r²SCAN+rVV10 predicts that InAl4Sb5 (space group I-4) has a volume of 30.1 Å³/atom.
r²SCAN predicts that a (110) slab of half-Heusler ZrIrAs has a work function of 3.83 eV.
r²SCAN gives Ti2Mn4Al3 (space group I4/mmm) a shear modulus of 53 GPa and a Young's modulus of 131 GPa.
r²SCAN+rVV10 gives Pd4SnSi (space group Pmc2_1) a bulk modulus of 163 GPa.
HSE06 predicts that Gd3InO6 (space group Ia-3) has a calculated least direct gap of 3.73 eV, a density of 7.51 g/cm³ and an energy above competing phases of 44 meV/atom.
r²SCAN+U gives CuZnP2O7 (space group C2) a formation energy of -2.09 eV/atom.
r²SCAN+rVV10 gives NaCl-type barium polonide a volume of 45.6 Å³/atom.
HSE06 with spin-orbit coupling predicts that Ca3Bi2Te6 (space group R-3m) has a share of Rashba's pattern in the conduction edge's spins in HSE06 of 0.00 %, a valley splitting of the valence edge in HSE06 of 0.000 meV and an excess of the least direct gap over the band gap with spin-orbit coupling in HSE06 of 0.00 eV.
r²SCAN predicts that MnHf8Te6 (space group Pmmn) has a volume of 25.2 Å³/atom.
r²SCAN+rVV10 predicts that the (132) surface of In2AlSb3 (space group Imm2) has a surface energy of 0.62 J/m2.
r²SCAN gives the (001) surface of ScTi2Co3 (space group P4/mmm) a work function of 2.48 eV.
r²SCAN predicts that the (112) surface of ZrWO4 (space group I41/amd) has a surface energy of 1.18 J/m2.
a photovoltaic cell's simulation (drift-diffusion, with HSE06's gap and AMSET on r²SCAN's bands) gives Li2TeS3 (space group P21/c) a cell efficiency under the laser at 520 nm of 39.9 %, a fill factor under the laser at 520 nm of 85 %, a short-circuit current per watt under the laser at 520 nm of 406 mA/W and an open-circuit voltage under the laser at 520 nm of 1.16 V.
r²SCAN gives a (20-21) slab of ScFe3B2 (space group P6/mmm) a surface energy of 2.57 J/m2.
G0W0 with spin-orbit coupling predicts that BaCaSn (space group Pnma) has a calculated band gap of 0.69 eV.
the RPA on the bulk modulus (on r²SCAN's orbitals) gives Zr4InC3 (space group P63/mmc) a bulk modulus by the RPA of 166 GPa.